Simulation summary

Calculations on an In atom (bonded to 6 O at 2.06 to 2.38 Å) in a-InGaZnO4 (cooling rate 270 K/ps) (pristine structure from quench run 1) with DFT-r2SCAN (remark: such values missed their lab check, which had only other elements; a learned potential made the glass) yield a quadrupole coupling C_Q of ¹¹⁵In of -190 MHz and a field-gradient asymmetry η of 0.65.